{"formula": "Fe2RuNi", "sg": "P2/m, no. 10", "xc": "DFT (PBEsol)", "formation energy per atom [eV per atom]": 0.1}
{"formula": "AuCdSn2", "sg": "P-3m1, no. 164", "xc": "DFT (PBEsol)", "formation energy per atom [eV per atom]": -0.1}
{"formula": "RuAsSb", "sg": "Pmn21, no. 31", "xc": "DFT (PBEsol)", "formation energy per atom [eV per atom]": -0.3}
{"formula": "Ga3P2As", "sg": "Imm2, no. 44", "xc": "DFT (PBEsol)", "formation energy per atom [eV per atom]": -0.4}
{"formula": "TaN", "sg": "P63/mmc, no. 194", "lab value": "TaN (phase not stated): formation enthalpy = -58.2 kcal/mol (298 K)", "xc": "optB86b-vdW", "formation energy per atom [eV per atom]": -1.1}
{"formula": "GaInSb2", "sg": "C2/m", "xc": "DFT (PBE)", "formation energy per atom [eV per atom]": 0.0}
{"formula": "Pb2CuO3", "sg": "Immm, no. 71", "xc": "DFT (PBEsol)", "formation energy per atom [eV per atom]": -0.9}
{"formula": "Y2Mg3Zn5", "sg": "Amm2, no. 38", "xc": "DFT (PBEsol)", "formation energy per atom [eV per atom]": -0.1}
{"formula": "CoFe", "sg": "R-3m", "xc": "r2SCAN meta-GGA", "remark": "doubtful: it includes the strain energy of another functional's geometry", "formation energy per atom [eV per atom]": 0.0}
{"formula": "Mg2Zn2Se3Te", "sg": "Cm, no. 8", "xc": "revPBE", "formation energy per atom [eV per atom]": -0.9}
{"formula": "TlAl2CSb", "sg": "P4mm, no. 99", "xc": "DFT-LDA", "formation energy per atom [eV per atom]": 0.3}
{"formula": "WCoGe2Si2", "sg": "P4/mmm, no. 123", "xc": "DFT (PBEsol)", "formation energy per atom [eV per atom]": -0.1}
{"formula": "MoTiSi2", "sg": "P-6m2, no. 187", "xc": "SCAN", "formation energy per atom [eV per atom]": -0.3}
{"formula": "MnFeCoNi", "sg": "Pmm2", "xc": "DFT (PBEsol)", "formation energy per atom [eV per atom]": 0.0}
{"formula": "ZnSb2TiS6", "sg": "R3, no. 146", "xc": "DFT (PBEsol)", "formation energy per atom [eV per atom]": -0.6}
{"formula": "AgInBi2", "sg": "Immm, no. 71", "xc": "DFT (PBE)", "formation energy per atom [eV per atom]": 0.1}
{"formula": "K6MnTe4", "sg": "P63mc, no. 186", "case": "FM spin arrangement", "xc": "SCAN", "remark": "doubtful: it includes the strain energy of another functional's geometry", "formation energy per atom [eV per atom]": -1.1}
{"formula": "HfNbMo2", "sg": "P2/m, no. 10", "xc": "PET-MAD-S 1.6 (machine-learned potential)", "formation energy per atom [eV per atom]": 0.0}
{"formula": "Al2TeSe", "sg": "P4/mmm, no. 123", "xc": "PET-MAD-S 1.6 (machine-learned potential)", "formation energy per atom [eV per atom]": 0.1}
{"formula": "HfGeSi2O8", "sg": "R3m, no. 160", "xc": "DFT (PBEsol)", "remark": "doubtful: it includes the strain energy of another functional's geometry", "formation energy per atom [eV per atom]": -2.5}
{"formula": "Rb4Pd3Ni3S8", "sg": "C2, no. 5", "xc": "r2SCAN meta-GGA", "formation energy per atom [eV per atom]": -0.9}
{"formula": "Cd8S5Se3", "sg": "P3m1, no. 156", "xc": "MACE-MPA-0 (machine-learned potential)", "formation energy per atom [eV per atom]": -0.6}
{"formula": "PtCu", "sg": "P3m1, no. 156", "xc": "PET-MAD-S 1.6 (machine-learned potential)", "formation energy per atom [eV per atom]": -0.1}
{"formula": "ReNbMo2S8", "sg": "P-6m2, no. 187", "xc": "PBE+D3(BJ)", "formation energy per atom [eV per atom]": -0.9}